Calculated properties

the hexagonal Ti (10-10)/cubic LiI (100) interface was studied in r2SCAN+rVV10 with HSE06 band edges (remark: this method failed a lab check: a barrier's change between two metals on one substrate), where its electron barrier equals 1.44 eV and its hole barrier equals 3.52 eV.

Within a dielectric-dependent hybrid with spin–orbit coupling, the La0.5Y0.5Al0.5In0.5O3–LaAlO3 heterointerface on NdGaO3(001) is found to have a hole barrier from the first layer into the second of -0.242 eV, a calculated first layer's gap of 6.42 eV and a calculated second layer's gap of 5.44 eV.

a hexagonal PbI2 (0001) [4H polytype]/hexagonal GaS (0001) junction was studied in r2SCAN+rVV10, where its work of separation equals 0.168 J/m², its shortest distance across equals 3.75 Å and its interface dipole equals -0.00831 eV.

the hexagonal TaSi2 (10-10)/monoclinic V2O5 (001) interface was studied in r2SCAN+rVV10 with HSE06 band edges (remark: this method failed a lab check: a barrier's change between two metals on one substrate), where its electron barrier equals 0.273 eV and its hole barrier equals 2.56 eV.

the Cd0.625Zn0.375Se–Hg0.3125Zn0.25Cd0.4375Se0.875Te0.125 heterointerface on InP(001) was studied in HSE06 with spin–orbit coupling, where its electron barrier from the first layer into the second equals -0.421 eV, its hole barrier from the first layer into the second equals -0.402 eV, its calculated first layer's gap equals 1.62 eV and its calculated second layer's gap equals 0.795 eV.

the W (110)/rock salt-type KCl (001) interface was studied in r2SCAN+rVV10, where its spacing equals 2.84 Å.

Within r2SCAN+rVV10 with HSE06 band edges, cubic ThO2 (111) on rhombohedral YOF (0001) is found to have a valence offset (film less substrate) of -0.226 eV and a conduction offset (film less substrate) of -0.854 eV.

Within r2SCAN+rVV10, an orthorhombic BiTi8O7 (010)/cubic TiN (100) junction is found to have a work of separation of 1.70 J/m², a shortest distance across of 2.13 Å and a contact potential of 0.245 eV.